Calculated properties

RuC2 (space group Pmmn, No. 59), neutral O interstitial (O_i), 24-site supercell; r2SCAN; largest displacement magnitude among host-lattice atoms 0.202 angstrom
monoclinic NaOH, neutral native H interstitial (H_i), 24-site supercell; PBEsol; largest displacement magnitude among host-lattice atoms 0.930 angstrom
ordered MoSe0.5Te1.5 (space group P3m1, No. 156), neutral native Te interstitial (Te_i), 24-site supercell; rev-vdW-DF2 (remark: doubtful: the cells may differ in a second way, such as a distortion that only some of them made, so their differences needn't come from the stated change); largest displacement magnitude among host-lattice atoms 2.947 angstrom
SrCaAsI (space group Pmm2, No. 25), neutral Sr vacancy (V_Sr), 32-site supercell; r2SCAN; largest displacement magnitude among host-lattice atoms 2.002 angstrom
rock-salt MgS, neutral native S interstitial (S_i), 32-site supercell; PBEsol; largest displacement magnitude among host-lattice atoms 0.965 angstrom
ordered CuIn0.5Ga0.5Te2 (space group I-4, No. 82), neutral native In interstitial (In_i), 32-site supercell; r2SCAN; largest displacement magnitude among host-lattice atoms 2.231 angstrom
ZrTi2O (space group Cmmm, No. 65), neutral Ti vacancy (V_Ti), 32-site supercell; PBE; largest displacement magnitude among host-lattice atoms 0.080 angstrom
Cu, neutral native Cu interstitial (Cu_i), 27-site supercell; r2SCAN; largest displacement magnitude among host-lattice atoms 0.337 angstrom
orthorhombic LaTaO4, neutral native La interstitial (La_i), 24-site supercell; LDA; largest displacement magnitude among host-lattice atoms 0.595 angstrom
In3PAs2 (space group I-4m2, No. 119), neutral native As interstitial (As_i), (001)-oriented, in-plane biaxial strain of -1.5%, supercell size 30 atoms; PBEsol; largest displacement magnitude among host-lattice atoms 1.120 angstrom
In3Al3P5As (space group P3m1, No. 156), neutral native As interstitial (As_i), 36-site supercell; PBEsol; largest displacement magnitude among host-lattice atoms 1.264 angstrom
ordered ZnS0.25Se0.5Te0.25 (space group P3m1, No. 156), neutral native Se interstitial (Se_i), 32-site supercell; PBE; largest displacement magnitude among host-lattice atoms 1.045 angstrom
cubic GaN, neutral H interstitial (H_i), 32-site supercell; PBE; largest displacement magnitude among host-lattice atoms 0.252 angstrom
TiSiC2 (space group R3m), neutral C interstitial, 28-atom cell; PBE; largest displacement magnitude among host-lattice atoms 1.173 angstrom
marcasite FeS2 (space group Pnnm, No. 58), neutral Cu interstitial (Cu_i), 24-site supercell; r2SCAN; largest displacement magnitude among host-lattice atoms 0.240 angstrom
MgCdGa2Al2O8 (space group Imm2), neutral Li interstitial, 28-atom cell; r2SCAN; largest displacement magnitude among host-lattice atoms 1.271 angstrom